Computed values

Ge(100)-(2×1), with one OH and one H on each dimer, and every OH on the same side of the row, band of the umbrella of CH3 bonded to C (mixed with the wag of CH2 bonded to C and N; 3 modes per cell) at the reacting site after the step O-H* + Hf(NEtMe)4 → O-Hf(NEtMe)3* + HNEtMe, 1.3 nm² cell
functional: PBEsol
remark: not checked against measurements; the product may have lower forms
out-of-plane IR intensity per cell: 7.7 km/mol

Si2H6 adsorbed on Mo(110) precovered with 3.6 Br per nm², 1.12 nm² cell
functional: optB88-vdW//rev-vdW-DF2
remark: the same calculation in rev-vdW-DF2 missed its lab check on clean surfaces; it may split as it lands
adsorption energy E_ads (negative = bound): -1.89 eV

glassy InGaZnO₄, O atom (bonded to 2 Ga and 1 Zn at 1.85 to 2.00 Å), defect-free, quenched sample 6
functional: r2SCAN
remark: such values missed their lab check; a learned potential made the glass
¹⁷O NMR quadrupolar coupling parameter C_Q: 4.79 MHz
η (EFG): 0.89

bare CaO(100), reaction Ca* + B(CH3)3(g) → [1 B in Ca's place, with 1 CH3 adsorbed]* + Ca(CH3)2(g) at a top Ca atom (originally bonded to 5 O), 1.37 nm² cell
functional: rev-vdW-DF2//r2SCAN+rVV10
remark: not checked against measurements
energy change of the conversion reaction: 4.43 eV

rutile-based superlattice of TiO₂ and SiO₂ layered parallel to the (001) plane, 3 and 3 cation planes in turn, stress-free, space group Amm2, the ideal rutile cell's axes a ≤ b
functional: r2SCAN+rVV10
remark: this method missed its lab check; the cell is polar, so this may be a frozen ferroelectric's response; undoped rutile TiO2 comes out much too soft
soft TO mode frequency for E ∥ a: 147 1/cm
b-axis soft-mode frequency: 147 1/cm
soft-mode frequency along the c axis: 337 1/cm
relative weight of the soft mode in the phonon part of the permittivity (E ∥ a): 0.21
soft-mode fraction of the ionic dielectric constant along b: 0.21
proportion of the ionic dielectric response along c arising from the soft phonon: 0.21

interstitial oxygen at the commensurate Ru(0001)/Al₃Sc(111) interface, one solute atom per 0.87 nm², matched at 3:13 surface cells, rotated by 16.1°, Ru strained by 2.7% and 2.7%
functional: RPBE
remark: the same calculation in r2SCAN missed its lab check; an idealized interface, with no sites tried inside the Ru; the conductor would break within itself first
free-surface minus interface segregation energy per solute atom (Rice-Wang, negative = embrittling), with the solute on the Ru fracture surface: 0.28 eV

bare AlN(10-10), Cl atom (in BCl2; bonded to B) of reacted BCl3 (split into BCl2 (on Al and N) and Cl (on Al)), coverage 1.08 per nm²
functional: r2SCAN on r2SCAN+rVV10 geometries
remark: other products may be lower
ground-state Bader charge of Cl: -0.73 e
final-state partial charge on Cl from Bader analysis, including the charge of the core hole: -0.01 e
adsorbate's uptake of Bader electrons in response to core ionisation (overstates the charge transfer): 0.23

the reaction SiH2CH3* → CH3* + SiH2* on Si-terminated tetragonal WSi2(112)
functional: harmonic transition-state theory on RPBE//rev-vdW-DF2
log10 of the forward rate constant in s⁻¹ at 200 °C: 0.2
log10 of the forward rate constant in s⁻¹ at 300 °C: 2.2
log10 of the forward rate constant in s⁻¹ at 400 °C: 3.6
log₁₀(k_−1/s⁻¹), reverse step, per site with θ = 1 for each reacting adsorbate, T = 300 °C: 0.4

Ga–P bond cleavage in GaCl₂(H₂O)-PH₂ (a cluster model of GaP) by HF in aqueous solution, 3 further explicit waters, etchant at 1 mol/L, a path on which the metal first binds the new group
functional: LC-ωPBE-D3(BJ)/SMD//B3LYP-D4
remark: this method missed its lab check; includes the metal's uptake of water; the metal may hold too few waters
complexation free energy at 25 °C (reactant complex minus separated reactants): 5.0 kJ/mol
Gibbs free energy difference ΔG at 25 °C of transition state 1 (Ga-F formation accompanied by H transfer) with respect to the sum of the isolated reactants: 25.0 kJ/mol
ΔG of the first intermediate (bond unbroken, new non-aqua ligand on the metal) vs. separated reactants at 25 °C: 3.0 kJ/mol
relative free energy of the second transition structure (H transfer) at 25 °C, with the sum of the isolated reactants set to zero: 32.0 kJ/mol
ΔG of the second intermediate vs. separated reactants (bond intact, new ligand other than H2O on the metal, 25 °C): -11.8 kJ/mol
relative Gibbs energy of the post-reaction complex (25 °C, separated reactants as zero): -23.4 kJ/mol

Si(OEt)4 adsorbed on Si(100)-(2×1), with one NH2 and one H on each dimer, and every NH2 on the same side of the row, coverage 0.85 per nm², intact
functional: r2SCAN+rVV10
remark: not checked against measurements
adsorption energy (negative if bound): -0.75 eV

reaction Si2Cl6* → 2 SiCl3* on Ni/Si-terminated NiSi(111) precovered with 2.6 Si per nm², 1.16 nm² cell
functional: harmonic transition-state theory on r2SCAN+rVV10//rev-vdW-DF2
remark: the same calculation in rev-vdW-DF2 missed its lab check on clean surfaces' barriers; only an estimate, as no saddle converged; may be too fast, as any rise to the separated fragments isn't counted
log10 of the forward rate constant in s⁻¹ at 200 °C: -1.1
log10 of the forward rate constant in s⁻¹ at 300 °C: 1.4
log10 of the forward rate constant in s⁻¹ at 400 °C: 3.2
log10 of the reactive sticking coefficient at 300 °C: -11.1

Cl-decorated O vacancy near the interface of amorphous HfO₂ on amorphous In₂O₃, 2.4 Å into the amorphous In2O3 from interface 1
functional: HSE06
remark: one site in one model; a lower structure may be missing; not checked against measurements
detachment energy of chlorine as a free atom when the Fermi level lies at the conduction band edge of amorphous In₂O₃: 1.13 eV

a 4-layer stack of H-MoTe2 in AbA BcB CaC AcA stacking, sites lettered from the bottom, anions in capitals
functional: r2SCAN+rVV10
distance between neighboring atomic planes at the interface of layers 1 and 2 from the bottom: 3.568 angstrom
distance between neighboring atomic planes at the interface of layers 2 and 3 from the bottom: 3.564 angstrom
distance between neighboring atomic planes at the interface of layers 3 and 4 from the bottom: 3.527 angstrom

N interstitial at the Σ3 (111)[11̄0] symmetric tilt grain boundary of CsCl-type NiAl, 7.04 solute atoms per nm²
functional: PBEsol + Landauer transport
remark: the same calculation in r2SCAN missed its lab check on pure metals' clean boundaries; may not be converged
RA_doped − RA_clean: 0.305 fΩ m²
Sharvin-corrected specific resistance: 0.984 fΩ m²
electron reflection coefficient R (mean): 51.6 %
Landauer G/A: 0.5239 ×10¹⁵ S/m²

gaseous Mo(CO)2(PF3)⁺, doublet, cation of: dicarbonyl(trifluorophosphine)molybdenum
functional: ωB97X-D3(BJ)
ZPE: 0.750 eV

amorphous ZrO₂ with one added Cu atom, charge +1, Fermi level at mid-gap, mean over cells' lowest sites
functional: PBEsol on r2SCAN geometries
remark: not checked against measurements; a learned potential made the glass
solution energy relative to bulk Cu: 0.38 eV
insertion energy relative to an isolated Cu atom: -3.69 eV